Compound, Space group, System, Method, Remark, Result
Mg6SSe2Te3, Pm, "(100) biaxial strain, ε = +1.2%", LDA, -, strain energy 1.563 meV atom⁻¹; mean biaxial stress (tension positive) 0.731 GPa
wurtzite GaN, P6_3mc, +2.4% uniaxial deformation along [1-100], GFN1-xTB (tight binding), -, strain energy 3.351 meV atom⁻¹; uniaxial stress (tension positive) 3.450 GPa
ZnMgTe2, P-4m2, "(001) biaxial strain, ε = -2.25%", r²SCAN, -, strain energy 5.403 meV atom⁻¹; mean biaxial stress (tension positive) -1.271 GPa
τ-MnAl, P4/mmm, -2.4% biaxial strain in the (110) plane, HSE06, doubtful, strain energy 11.79 meV atom⁻¹; mean biaxial stress (tension positive) -5.147 GPa
CaSiTeO6, P-6c2, "uniaxially strained by +4.5% along [0001], zero transverse strain", r²SCAN, -, strain energy 11.57 meV atom⁻¹; uniaxial stress (tension positive) 6.629 GPa
PbBaBO3Br, P3, "(0001) biaxial strain, ε = +1.2%", MACE-MPA-0 (machine-learned potential), -, strain energy 1.704 meV atom⁻¹; mean biaxial stress (tension positive) 0.899 GPa
ZrMgN2, I4_1/amd, "-3% equibiaxial strain in (001), other strain components zero", MS-PBEl, -, strain energy 39.11 meV atom⁻¹; mean biaxial stress (tension positive) -18.97 GPa
Mo2Ti3, R-3m, "(0001) biaxial strain, ε = +2%", EAM (force field), -, strain energy 12.64 meV atom⁻¹; mean biaxial stress (tension positive) 5.893 GPa
Pb2Na2S3, C2/m, -0.75% uniaxial deformation along [001], r²SCAN, -, strain energy 0.144 meV atom⁻¹; uniaxial stress (tension positive) -0.210 GPa
AlSc2N3, I4/mmm, "(001) biaxial strain, ε = +1%", TM, -, strain energy 2.452 meV atom⁻¹; mean biaxial stress (tension positive) 4.042 GPa
trirutile Ta2ZnO6, -, -1.5% uniaxial deformation along [001], PBEsol, -, strain energy 2.239 meV atom⁻¹; uniaxial stress (tension positive) -4.202 GPa
wurtzite InP, P63mc, +1.5% uniaxial strain along [1-100], GFN1-xTB (tight binding), -, strain energy 1.321 meV atom⁻¹; uniaxial stress (tension positive) 1.086 GPa
HgCdZn2S3Se, Pm, "(001) biaxial strain, ε = +2.4%", Stillinger-Weber (force field), -, strain energy 10.02 meV atom⁻¹; mean biaxial stress (tension positive) 2.854 GPa
chalcopyrite GaAgTe2, -, -0.75% uniaxial deformation along [110], MACE-MPA-0 (machine-learned potential), -, strain energy 0.221 meV atom⁻¹; uniaxial stress (tension positive) -0.297 GPa
YHOSe, P2_1/m, "(001) biaxial strain, ε = -3%", r²SCAN, -, strain energy 13.52 meV atom⁻¹; mean biaxial stress (tension positive) -4.391 GPa
AlB3N4, P-43m, -1.5% uniaxial strain along [110], PET-OMAD-S+D3(BJ) (machine-learned potential), -, strain energy 2.943 meV atom⁻¹; uniaxial stress (tension positive) -9.402 GPa